Computed values

1. vanadium(III) nitride in Fm-3m, in the NbN lattice: revPBE (remark: doubtful) near-Fermi-level density of states (DOS, window half-width ≈ 0.2 eV) 1.224 states/eV per atom
2. InFeNP in Pmm2: WC near-Fermi-level density of states (DOS, window half-width ≈ 0.2 eV) 0.492 states/eV per atom
3. SrCu2O3 in Cmmm: r2SCAN near-Fermi-level density of states (DOS, window half-width ≈ 0.2 eV) 0.302 states/eV per atom
4. In2AlNAs2 in Imm2, [001]–[010] shear strain: +1.2%: LDA near-Fermi-level density of states (DOS, window half-width ≈ 0.2 eV) 0.095 states/eV per atom, total energy per atom referenced to zero strain 0.389 meV per atom, shearing stress (τ) 0.491 GPa